First-principles data

Calculations on tetragonal HfMn₄P₂ (P4₂/mnm) with HSE yield a density of states N(E) averaged over approximately EF ± 0.4 eV of 0.430 states/eV per atom. Calculations on the (100) surface of CdHgS2 (Pna21) (14.3 Å film) with r²SCAN yield a calculated band gap of 1.16 eV. Calculations on Ge replacing As (Ge_As) in hexagonal Sr₅As₃ (P6₃/mcm) (1-in-12 replacement) with BEEF-vdW yield a density of states N(E) averaged over approximately EF ± 0.4 eV of 0.258 states/eV per atom. Calculations on a (001) slab of tetragonal Co₃PtNi₂ (I4₁/amd) (thickness t = 5.3 Å) with GGA-PBEsol yield an E_surf of 2.94 J m⁻². With GGA-PBEsol, we obtain for a neutral Be vacancy in SrBe2PAs (I4mm) (25-atom cell) (remark: doubtful) a total spin magnetic moment of the cell of 0.049 Bohr magnetons. Calculations on an ultrathin sheet of orthorhombic BiSbSe₃ (Pmn2₁) (1 ML) with SG4 (remark: doubtful) yield an EA of 4.32 eV. Calculations on S replacing N (S_N) (site 1 of 4) in monoclinic InAl₂N₂As (Cm) (1-in-12 replacement) with PET-OMAD-S (machine-learned potential) yield a ΔE_sub of -0.20 eV. With r²SCAN, we obtain for a (100) slab of tetragonal Cs₂IrClBr₅ (I4mm) (thickness t = 14.7 Å) an EA of 6.03 eV. Calculations on Si replacing Ga (Si_Ga) in trigonal In₅GaP₂As₄ (P3m1) (1-in-4 replacement) with r²SCAN yield a unit-cell edge length a of 4.232 angstrom, a cell length c of 20.65 angstrom, a mean distance between the dopant and its 4 nearest neighbours of 2.424 angstrom and an atomic volume change ΔΩ/Ω0 of 0.217 %. Calculations on trigonal RbLiTeCl₆ (P312) with optB88-vdW yield an average electron effective mass of 1.76 m_e. With r²SCAN, we obtain for Te replacing I (Te_I) in rhombohedral FrIBrCl (R3m) (1-in-8 replacement) a total spin magnetic moment of the cell of 1 Bohr magnetons and a largest single-site spin moment (m_max) of 0.402 Bohr magnetons. With r²SCAN, we obtain for La3Pt3InGa2 (Amm2) an E_form of -1.10 eV/atom. With GGA-PBEsol, we obtain for La replacing Sr (La_Sr) in cubic Sr₂TiRuO₆ (Fm3̄m) (1-in-8 replacement) a density of states N(E) averaged over approximately EF ± 0.4 eV of 0.318 states/eV per atom, a spin polarisation in the vicinity of the Fermi level of -53.09 %, a total spin magnetic moment of the cell of 6.995 Bohr magnetons and a largest single-site spin moment (m_max) of 1.031 Bohr magnetons. Calculations on W replacing Mg (W_Mg) in bridgmanite (MgSiO₃) (Pnma) (1-in-8 replacement) with HSE (remark: doubtful: the cells may differ in a second way, such as a distortion that only some of them made, so their differences needn't come from the stated change) yield a mean distance between the dopant and its 8 nearest neighbours of 2.252 angstrom. Calculations on a (110) slab of tetragonal SrAuAs (I4₁md) (thickness t = 12.4 Å) with GGA-PBEsol yield an ionization energy of 3.73 eV. Calculations on orthorhombic La₂Ir₃CuAl₄ (C222) with HSE yield a density of states N(E) averaged over approximately EF ± 0.4 eV of 0.568 states/eV per atom. With PBEsol+D3, we obtain for an ultrathin sheet of monoclinic InSbSe (Pm) (4-layer) a calculated band gap of 0.19 eV. Calculations on Sb replacing Te (Sb_Te) in rhombohedral AgBiTe₂ (R3̄m) (1-in-14 replacement) with N12 yield a ΔE_sub of 0.67 eV. With HSE, we obtain for a neutral Te vacancy (V_Te) (site 5 of 5) in a sheet of Sb₄STe₅ (calculated in a cell of 20 atoms) (remark: doubtful) an ionization energy of 4.81 eV. With PET-OMAD-S (machine-learned potential), we obtain for In7P6As (R3m) a C44 of 26.48 GPa, a ν (Hill average) of 0.292 and a Vickers hardness predicted by an empirical model of 4.604 GPa. Calculations on S replacing O (S_O) in tetragonal rutile VO₂ (1-in-16 replacement) with r²SCAN yield a density of states N(E) averaged over approximately EF ± 0.4 eV of 0.227 states/eV per atom, a spin polarisation in the vicinity of the Fermi level of 98.79 %, a total spin magnetic moment of the cell of 8 Bohr magnetons and a largest single-site spin moment (m_max) of 1.123 Bohr magnetons. Calculations on a (001) film of Rh2Ni3 (about 13 Å thick ({110} on the underlying cubic axes), with Cu for the outermost Ni) with GGA-PBEsol yield an average nearest-neighbor distance of 2.521 angstrom, a separation of the outermost nuclei along the surface normal of 11.55 angstrom and a shortest interatomic distance between a substituted site and the remainder of the film of 2.519 angstrom. Calculations on a sheet of Bi2PoSe2 (R3m) (3 layers) with vdW-DF-C09 (remark: doubtful: the gap is so narrow that the bands may be crossed or inverted) yield a calculated lowest direct band-gap energy E_dir of 0.097 eV. With r2SCAN+D3(BJ), we obtain for Ta3NbS8 (R3m) an E_form of -1.27 eV/atom.